Simulation summary

[DFT (r2SCAN)] amorphous In-Ga-Zn-O (In:Ga:Zn = 3:1:1), In atom (bonded to 6 O; 3.39 Å from the defect) at an O vacancy (charge +2; the missing O was bonded to 4 In; nearest metals In at 2.4 Å, Ga at 2.4 Å, In at 2.6 Å, In at 2.7 Å and In at 2.7 Å) (remark: not checked against measurements; a learned potential made the glass; the structure isn't a minimum in HSE06; without the cell's charged background, about 0.2 eV higher per unit of positive charge; with the core hole its sign may differ): initial-state In 1s binding-energy shift (relative to its element's mean in the defect-free film) = 0.02 eV, initial-state In 1s binding-energy shift (relative to the same atom without the defect) = 0.24 eV
[DFT (r2SCAN)] InGaZnO4 with an amorphous structure, In atom (bonded to 4 O; to 5 O without the defect; 2.74 Å from the defect) at an O vacancy (charge 0; the missing O was bonded to 2 In, 1 Ga and 1 Zn; nearest metals Ga at 1.4 Å, In at 2.0 Å, Zn at 2.5 Å, In at 2.7 Å and Zn at 3.2 Å) (remark: not checked against measurements; a learned potential made the glass; with the core hole its sign may differ): initial-state In 1s binding-energy shift (relative to its element's mean in the defect-free film) = -0.28 eV, initial-state In 1s binding-energy shift (relative to the same atom without the defect) = -0.04 eV
[DFT (r2SCAN)] amorphous In-Ga-Zn-O (In:Ga:Zn = 1:1:4), In atom (bonded to 5 O; 3.82 Å from the defect) at an O vacancy (charge 0; the missing O was bonded to 4 Zn; nearest metals Zn at 1.5 Å, Zn at 1.8 Å, Zn at 1.9 Å, Zn at 2.8 Å and Zn at 3.3 Å) (remark: not checked against measurements; a learned potential made the glass; with the core hole its sign may differ): initial-state In 1s binding-energy shift (relative to its element's mean in the defect-free film) = 0.00 eV, initial-state In 1s binding-energy shift (relative to the same atom without the defect) = 0.37 eV
[DFT (r2SCAN)] amorphous In-Ga-Zn-O (In:Ga:Zn = 3:1:2), In atom (bonded to 5 O; 3.92 Å from the defect) at an O vacancy holding one H (charge +1; as H on metal; the missing O was bonded to 3 In; nearest metals In at 2.0 Å, In at 2.0 Å, In at 2.2 Å, Ga at 3.5 Å and Zn at 3.7 Å) (remark: not checked against measurements; a learned potential made the glass; without the cell's charged background, about 0.2 eV higher per unit of positive charge; with the core hole its sign may differ): initial-state In 1s binding-energy shift (relative to its element's mean in the defect-free film) = 0.39 eV, initial-state In 1s binding-energy shift (relative to the same atom without the defect) = 0.19 eV